Computed values

compound & symmetry & system & method & density of states within about 0.2 eV of the Fermi level [states/eV per atom] \\
\hline
Tl2Ga2SeTe3 & Pmm2 & at 4.5 GPa & r²SCAN & 0.265 \\